DFT results

At the LDA level, a CuInP2S6-type monolayer of CuInP2S6 (in a form with the mobile ion in the middle plane, moved towards the other metal, on the polar form's lattice) (remark: not checked against measurements) shows an energy relative to the polar form of 204.14 meV per 10-atom cell.